[HSE06] θ-alumina in C2/m, #12, V_Al–Hf_Al complex, charge -1, spin 1/2, on the Al site with 4 O at a mean 1.77 Å and the Al site with 6 O at a mean 1.93 Å, about Cs symmetry, nucleus: O with 4 Al at 1.80 to 2.07 Å, 2.62 Å from the atom with the most spin, mean of 2 alike: ¹⁷O principal hyperfine coupling constant (smallest in magnitude) = -1.14 MHz, principal component of A(¹⁷O) with the second-largest magnitude = -1.19 MHz, oxygen-17 hyperfine interaction tensor eigenvalue farthest from zero = -18.6 MHz, core contribution to the ¹⁷O Fermi contact term = 4.48 MHz